Calculated properties

Formula & Space group & Method & Formation energy [eV per atom] \\
\hline
K3TlBi2S6 & C2/m & r2SCAN+rVV10 & -0.88 \\
LaRhGeSi$_2$ & I4mm & r2SCAN & -0.84 \\
Ni$_{12}$InSn$_3$ & P4/mmm & r2SCAN & -0.11 \\
CeGd$_3$S$_6$ & P2$_1$/m & r2SCAN & -2.38 \\
K2Rh2GeO6 & C2/m & r2SCAN & -1.49 \\
Ca$_2$YCu & P4mm & r2SCAN & -0.04 \\
FeRuTe4 & P2/m & r2SCAN & -0.22 \\
NpIr$_5$P$_2$ & Immm & r2SCAN & -0.70 \\
LaIr2GaGe & P4/nmm & r2SCAN & -0.87 \\
La$_2$MgPt$_3$P$_4$ & P$\bar{4}$m2 & r2SCAN & -1.14 \\
CaMg$_7$Al$_5$ & Imm2 & r2SCAN & -0.07 \\
NaAlOSe & Pmc2$_1$ & r2SCAN & -2.03 \\
Mn$_2$ScTaO$_6$ & P2$_1$/c & r2SCAN+U & -2.93 \\
Hf$_2$PdN & Cmcm & r2SCAN & -1.26 \\
Cs$_2$RuBr$_2$F$_4$ & Fmmm & r2SCAN+rVV10 & -2.15 \\
Sc$_6$Sb$_5$Se & C2/m & r2SCAN & -1.24 \\